Simulation summary

formula & space group & theory & result \\
\hline
calcium nickel uranium oxide (Ca$_{2}$NiUO$_{6}$) & R3 & r²SCAN+U & largest local moment 1.70 μ_B; μ_0M_s 0.00 T; energetic preference for ferromagnetism over the lowest-lying alternative ordering -1 meV per magnetic atom \\
Mn$_{3}$PN$_{4}$ & P$\bar{4}$3m & r²SCAN & largest local moment 3.52 μ_B; μ_0M_s 0.54 T; magnitude of the spin polarization at the Fermi level 100 %; energetic preference for ferromagnetism over the lowest-lying alternative ordering -380.6 meV per magnetic atom \\
CaNi3 & R-3m & GGA-PBE & largest local moment 0.40 μ_B; μ_0M_s 0.17 T; magnitude of the spin polarization at the Fermi level 44 %; energetic preference for ferromagnetism over the lowest-lying alternative ordering 8 meV per magnetic atom \\
Co$_{3}$Mn$_{3}$B$_{2}$C & P$\bar{6}$2m & r²SCAN & largest local moment 3.07 μ_B; μ_0M_s 1.79 T; magnitude of the spin polarization at the Fermi level 31 %; energetic preference for ferromagnetism over the lowest-lying alternative ordering 147 meV per magnetic atom \\
CrSCl (chromium thiochloride) & F$\bar{4}$3m & GGA-PBE & largest local moment 2.72 μ_B; μ_0M_s 0.00 T; energetic preference for ferromagnetism over the lowest-lying alternative ordering -6 meV per magnetic atom \\
calcium europium nitride (CaEuN$_{2}$) & C2/m & r²SCAN & largest local moment 6.33 μ_B; μ_0M_s 0.00 T; magnitude of the spin polarization at the Fermi level 0.0 %; energetic preference for ferromagnetism over the lowest-lying alternative ordering -17 meV per magnetic atom \\
MoIBr$_{2}$ & Cmcm & r²SCAN+U & largest local moment 2.30 μ_B; μ_0M_s 0.00 T; energetic preference for ferromagnetism over the lowest-lying alternative ordering -98 meV per magnetic atom \\
Mn4Co11Ge5 & R-3m & r²SCAN & largest local moment 3.29 μ_B; μ_0M_s 1.31 T; magnitude of the spin polarization at the Fermi level 26 %; energetic preference for ferromagnetism over the lowest-lying alternative ordering 27 meV per magnetic atom \\